Within r2SCAN, LaZr2N3 [P-3m1] is found to have a formation energy per atom of -1.83 eV atom⁻¹.

Ni(BF4)F [Pnma] was studied in r2SCAN+U+rVV10, where its crystal density equals 3.46 g/cm³ and its energy relative to competing phases equals -7 meV per atom.

Within r2SCAN, the (211) surface of YB4 [P4/mbm] is found to have a surface energy γ of 2.17 J m⁻².

Within derived from HSE06, and from the study of self-trapping (r2SCAN, with the carrier's self-interaction removed), with any spin-orbit correction, KLiCuPO4 [P1] is found to have a calculated band gap (including any spin-orbit correction) minus the self-trapped hole level depth of 1.20 eV.

A hydrogen interstitial defect (H_i) in Ta3BeB5 [P-62m] was studied in r2SCAN, where its binding energy of a single interstitial H atom equals -1.74 eV, its excess volume of the cell with one added H atom over the pristine cell equals 2.4 Å³ and its change in total cell magnetisation on addition of one hydrogen atom equals 0.00 μ_B.

Within r2SCAN, Cu2ZnSiTe3S [Cm] is found to have a calculated energy gap of 0.56 eV.

Within r2SCAN+rVV10, ordered In0.5Al0.5P [Pna21] is found to have a compression modulus of 81 GPa.

Within r2SCAN, MnFeOsIr2 [I4mm] is found to have a formation energy per atom of -0.15 eV atom⁻¹.

Within r2SCAN+rVV10, PaOI3(2 0 1) surface [C2/m] is found to have a surface energy γ of 0.14 J m⁻².

Within HSE06, Ho(OH)3 [P63/m] (remark: 4f levels left out) is found to have a calculated energy gap of 5.52 eV.

Within r2SCAN+rVV10, Li2Ba2AgAsTe2(0001) surface [P63mc] is found to have a surface energy γ of 0.44 J m⁻².

Within r2SCAN, Ba5Ag2(TeO6)(PO4)2(11-20) surface [R-3m] is found to have a surface energy γ of 0.66 J m⁻².

SnAs [Pbam] was studied in r2SCAN+rVV10, where its crystal density equals 5.20 g/cm³, its energy relative to competing phases equals 43 meV per atom and its E_coh equals 3.31 eV atom⁻¹.

Li2MgSnSe4 [P21] was studied in r2SCAN+rVV10, where its volume equals 25.5 A^3/atom.

monoclinic Sr2SiO4 was studied in r2SCAN, where its crystal density equals 4.54 g/cm³, its energy relative to competing phases equals -59 meV per atom and its E_coh equals 6.10 eV atom⁻¹. Experiment gives Sr2SiO4 (phase not stated) a density of 4.5 g/cm³.

Within r2SCAN, ullmannite-type BiIrS is found to have a calculated energy gap of 0.97 eV.